First-principles data

Compound; Symmetry; Method; Remark; Formation energy [eV/atom]
NbNiGe; Pnma; DFT-r2SCAN; -; -0.53
Mg8Si3Ge; Pm-3m; DFT-r2SCAN; -; -0.24
ZnHg2In3P3S3; #8; WC; doubtful: it includes the strain energy of another functional's geometry; -0.41
VGe2; #180; DFT-HSE06; -; -0.18
CuPtF6; #148; SevenNet-l3i5 (machine-learned potential); -; -1.44
MoGe2; #180; DFT (LDA); doubtful: it includes the strain energy of another functional's geometry; -0.20
Nb2Mn3Ge; R-3m; DFT (LDA); doubtful: it includes the strain energy of another functional's geometry; -0.27
Ca2Mg5Y; #139; DFT-r2SCAN; -; -0.07